First-principles data

[vdW-DF-C09] IrAl2 (space group P4/mmm): E_f = -0.6 eV/atom
[PBEsol] Ag5Ge2 (space group R-3m), -0.5% biaxial strain in the (10-10) plane: out-of-plane strain ε⊥ for the (10-10) orientation = 0.757 %
[LDA] ZrHf2S6, 2D slab: calculated bandgap = 0.9 eV
[SevenNet-l3i5 (machine-learned potential)] In2NP (space group P3m1): E_f = 0.1 eV/atom